Calculated properties

monoclinic W₂MoS₃Se₃ [Cm, #8], freestanding sheet, N = 2 layers; PBE+D3(BJ) (remark: doubtful); ionization potential: 4.81 eV
Ga₂SeS, freestanding sheet; DFT (LDA) (remark: doubtful); electron affinity: 4.05 eV
Sb2STe2 [C2/m]; DFT-PBE; lattice parameter along the a axis: 21.46 Å; lattice parameter b: 4.199 Å; c: 7.226 Å; ρ: 5.435 g/cm^3; ⟨dNN⟩: 2.838 Å; lattice parameter β (conventional cell): 95.17 °
chalcopyrite CuBS₂ (110) surface, 3.6 Å thick layer; PBE+U (remark: doubtful: it includes the strain energy of another functional's geometry); specific surface energy: 0.15 J/m2
rhombohedral GeCrTe₃ [R3̄, #148], freestanding sheet, 1 ML; WC; magnetic moment per atom: 0.60 μB per atom
TiCoNiSi6 [P3m1], neutral Co-on-Si antisite (next to 3 Co, 6 Si and 1 Ti), 36-atom cell, from the pure elements; MACE-MPA-0 (machine-learned potential); energy of formation: 0.46 eV
alpha-quartz GeO2 [P3221], (0001) surface, 5.7 Å film; PBE+D3(BJ); ionization potential: 8.09 eV
trigonal Zr₂NbN₃ (101̄0) surface [P3̄m1, #164], 5.5 Å thick layer; DFT-PBEsol; density of states within about 0.2 eV of the Fermi energy: 0.657 states/eV per atom
HfGeO4 [C2/m]; HSE06@PBE; calculated energy band gap: 5.31 eV
ilmenite-type zinc metatitanate (101̄1) surface, 8.4 Å thick layer; DFT-PBEsol; ⟨dNN⟩: 1.856 Å; film thickness (nucleus to nucleus): 7.855 Å; smallest interatomic separation: 1.740 Å
orthorhombic zirconium diphosphide (ZrP₂) [Pnma, #62]; DFT-PBE (remark: doubtful: it includes the strain energy of another functional's geometry); formation energy from the elements: -1.03 eV per atom
monoclinic MgAg₂ [C2/m, #12], neutral Ag vacancy (V_Ag) (site 2 of 3), supercell size: 36 atoms, chemical potential limit: Ag-rich; DFT-PBE; energy of formation: 0.91 eV
orthorhombic PbSnOF₂ (100) surface [Pmmn, #59], 11.9 Å thick layer; PBE+D3; calculated lowest direct band-gap energy E_dir: 2.569 eV
2H-tungsten ditelluride; LDA (VWN); electron band mass: 0.42 mₑ
Ti4CrFe2Ni [R3m]; DFT-PBE; single-crystal elastic constant C33: 260.5 GPa; single-crystal elastic constant C44: 84.65 GPa; Poisson's ratio νH in the Hill approximation: 0.320; longitudinal acoustic velocity (polycrystalline average): 6.492 km s⁻¹; shear sound speed (polycrystalline): 3.342 km s⁻¹; Debye temperature from elastic wave velocities: 470.8 K
orthorhombic IrCu₂Al₃ [Cmmm, #65], neutral Al vacancy (V_Al) (8-fold site), 24-site supercell, all Δμ = 0 relative to the elemental phases; rSCAN (remark: doubtful: it includes the strain energy of another functional's geometry); energy of formation: 1.35 eV
SrCa3O4 [R-3m], (11-20) surface, 6.9 Å film; DFT-PBE; electron affinity: 1.16 eV
2H-WSSe [P6₃mc, #186], freestanding sheet, N = 3 layers; PBE+D3(BJ); cleaving energy: 0.66 J/m2
rocksalt lead selenide, substitutional As on the Se site (As_Se), site fraction 1/16; mBJ; calculated widest band gap in the vicinity of the Fermi level: 0.754 eV; calculated highest occupied to lowest unoccupied eigenvalue gap: 0.000 eV [experimental value: undoped PbSe (cubic, Fm-3m): band gap = 0.27 eV (300 K)]
rhombohedral SnGeSTe [R3m, #160], substitutional Sb on the Sn site (Sb_Sn), site fraction 1/7; MACE-MPA-0 (machine-learned potential); substitution energy: 0.65 eV
rhombohedral FeCSe₃ [R3̄c, #167], substitutional B on the C site (B_C), site fraction 1/6; DFT-PBEsol; substitution energy: -1.82 eV
monoclinic Cd₅S₄Se [Cm, #8], substitutional In on the Cd site (In_Cd) (site 3 of 5), site fraction 1/15; DFT-r2SCAN; calculated widest band gap in the vicinity of the Fermi level: 1.357 eV; calculated highest occupied to lowest unoccupied eigenvalue gap: 0.000 eV
monoclinic CdGeI₄ [Pm, #6], freestanding sheet, N = 2 layers; vdW-DF-C09; ionization potential: 5.89 eV
orthorhombic Sr₃Fe₂O₅ (010) surface [Immm, #71], 7.6 Å thick layer; DFT-PBEsol; density of states within about 0.2 eV of the Fermi energy: 0.441 states/eV per atom; spin polarization near the Fermi level: -99.36 %; largest on-site spin moment: 2.833 μ_B
LiMnAs [P4/nmm]; DFT-PBE (remark: not the ground state; doubtful: it includes the strain energy of another functional's geometry); formation energy from the elements: -0.31 eV per atom
monoclinic CoNi₅Cu₂ [Pm, #6]; DFT-PBE; density of states within about 0.4 eV of the Fermi energy: 1.195 states/eV per atom; spin polarization near the Fermi level: -59.21 %; largest on-site spin moment: 1.649 μ_B
orthorhombic Pt₂GeSi (100) surface [Pmn2₁, #31], 3.6 Å thick layer; SevenNet-l3i5 (machine-learned potential); specific surface energy: 0.84 J/m2
perovskite barium stannate, substitutional F on the O site (F_O), site fraction 1/24; DFT (LDA); lattice parameter along the a axis: 4.118 Å; average nearest-neighbor distance at the 2-coordinate dopant site: 2.160 Å; per-atom volume change ΔV/V0: 2.113 %
trigonal PbSi₁₁ [P3m1, #156], substitutional Al on the Si site (Al_Si) (site 5 of 11), site fraction 1/44; DFT-PBEsol; substitution energy: 0.51 eV
monoclinic As₂Sb₂SeTe₅ [Cm, #8], neutral As vacancy (V_As) (next to 6 Te), 30-site supercell, all Δμ = 0 relative to the elemental phases; DFT-PBE; energy of formation: 1.00 eV
SbNbSe₄, substitutional Pb on the Sb site (Pb_Sb) in a sheet, 25% Pb-doped, at an in-plane biaxial strain of +3%; DFT-PBE; vertical height h between the lowest and highest atoms: 3.335 Å; average nearest-neighbor distance at the 6-coordinate dopant site: 3.022 Å; relative variation of the area per atom: 0.000 %
aluminum nitride (AlN), (110)-oriented film, ~11 Å thick; DFT-PBEsol; ionization potential: 5.62 eV